Computed values

| crystal | space group | case | theory | remark | result |
|---|---|---|---|---|---|
| orthorhombic strontium chromium oxide Sr2Cr2O5 | Pmmm | spins ferromagnetic | revTPSS | doubtful | density of states within about 0.2 eV of the Fermi energy 0.620 states/eV per atom; spin polarization near the Fermi level 86.03 %; maximum site-projected spin moment 2.513 μB |
| BaVS3 | Pm-3m | at 2 GPa | PBEsol | - | density of states within about 0.2 eV of the Fermi energy 0.532 states/eV per atom; spin polarization near the Fermi level 17.97 % |
| Zn3NbAu4 | P4/mmm | - | LDA | - | density of states within about 0.2 eV of the Fermi energy 0.392 states/eV per atom |
| ZrSeTe | P3m1 | +2.4% biaxial strain in the (0001) plane | r2SCAN+rVV10 | - | density of states within about 0.2 eV of the Fermi energy 0.172 states/eV per atom; strain energy per atom 8.780 meV/atom; average in-plane stress (tensile positive) 2.217 GPa |
| orthorhombic RhAgPtNiAl4 | Pmmm | - | vdW-DF-C09 | - | density of states within about 0.2 eV of the Fermi energy 0.379 states/eV per atom |
| PtCo2Ge2 | P4/mbm | - | rSCAN | - | density of states within about 0.2 eV of the Fermi energy 0.617 states/eV per atom |
| orthorhombic barium germanide Ba3Ge4 | Immm | at 6 GPa | WC | - | density of states within about 0.2 eV of the Fermi energy 0.489 states/eV per atom |
| tetragonal cesium lutetium bismuth sulfide Cs2Lu2Bi2S | I4/mmm | +0.8% uniaxial strain along [100] | PBEsol | - | density of states within about 0.2 eV of the Fermi energy 0.287 states/eV per atom; strain energy per atom 0.546 meV/atom; axial stress under uniaxial loading (tensile positive) 0.664 GPa |
| BaPdBiO6 | P312 | - | r²SCAN | - | density of states within about 0.2 eV of the Fermi energy 0.980 states/eV per atom |
| tetragonal EuOBr | P4/nmm | - | rev-vdW-DF2+SOC | - | density of states within about 0.2 eV of the Fermi energy 1.752 states/eV per atom; maximum site-projected spin moment 6.034 μB; magnitude of the largest atomic orbital magnetic moment 1.116 μB |
| tetragonal V-Pd-In compound VPd6In | P4/mmm | at 5 GPa | r²SCAN | - | density of states within about 0.2 eV of the Fermi energy 0.598 states/eV per atom; spin polarization near the Fermi level 39.57 %; maximum site-projected spin moment 1.434 μB |
| monoclinic copper cobalt chromium oxide CuCo2CrO4 | C2/m | +2.4% biaxial strain in the (001) plane, other dimensions held | r²SCAN | doubtful: the run may have ended in a false, metastable or unconverged electronic or spin state | density of states within about 0.2 eV of the Fermi energy 0.668 states/eV per atom; spin polarization near the Fermi level -2.35 %; maximum site-projected spin moment 3.678 μB |